Simulation summary

Within RPBE, atomic N adsorbed on bare Ta(110) (coverage 0.81 per nm²) (remark: the same calculation in r2SCAN+rVV10 missed its lab check) is found to have an E<sub>slab</sub>+ads − E<sub>slab</sub> − E<sub>ads</sub>,free of -7.75 eV and a ΔE<sub>ads</sub> relative to ½ N<sub>2</sub>(g) of -2.68 eV.
Within transition-state theory on r2SCAN+rVV10, the reaction Mo(CO)6 → Mo(CO)5* + CO at a full inhibitor layer of 2,2,6,6-tetramethyl-3,5-heptanedione (enol) (bound by Hthd + NH2* → C11H19O2* + NH3; 1.7 per nm²), less one molecule per cell, on amorphous Si<sub>3</sub>N<sub>4</sub> surface with 4.3 NH<sub>2</sub> nm⁻² and 4.3 NH nm⁻² (10 Pa gas pressure, 1.16 nm² cell) (remark: not checked against measurements; its edge-sharing tetrahedra may be unusually reactive; one patch of a glass that a learned potential made; the reference layer relaxed to a lower form; the slab has a lower form; with estimated vibrations) is found to have an Arrhenius activation energy of the reaction from the adsorbed state at 250 °C of 1.22 eV, a log10 of the pre-exponential factor for the reaction from the adsorbed state in s⁻¹ at 250 °C of 12.2, a log k (base 10, k in s⁻¹) for the surface reaction from the adsorbed state at 250 °C of 0.4, a log10 of the reverse rate constant in s⁻¹ at 250 °C of 8.9 and a log10 of the fraction of impinging molecules that react at 250 °C of -10.7.